Simulation summary

| formula | case | method | remark | ΔΔE_B(O 1s − Ga 2p), site mean, relative to crystalline β-Ga$_{2}$O$_{3}$, averaged over 8 quenched samples [eV] | shift in the mean O 1s − Ga 2p binding-energy difference vs. crystalline β-Ga$_{2}$O$_{3}$, minimum over 8 quenched samples [eV] | ΔΔE_B(O 1s − Ga 2p), atom-averaged, relative to crystalline β-Ga$_{2}$O$_{3}$, highest of 8 quenched samples [eV] | 1σ variation of the shift in mean ΔBE(O 1s − Ga 2p) across 8 quenched models [eV] | change in the mean O 1s − In 3d binding-energy difference relative to crystalline In$_{2}$O$_{3}$, mean over 8 quenched samples [eV] | Δ(mean ΔBE O 1s − In 3d) vs crystalline In$_{2}$O$_{3}$, lowest among 8 quenched samples [eV] |
|---|---|---|---|---|---|---|---|---|---|
| In-Ga-O in the amorphous phase (In:Ga at. ratio 1:5) | no defects | r²SCAN ΔSCF | such values missed their lab check; a learned potential made the glass | -0.15 | -0.18 | -0.10 | 0.03 | 0.28 | 0.11 |